Computed values

When an isolated Co adatom at a close-packed step edge of Mo(110) is calculated with r²SCAN+rVV10 (remark: functionals disagree on its spin; the slab's magnetism may be an artefact), the energy change on moving from the terrace to the foot of the step is -0.547 eV.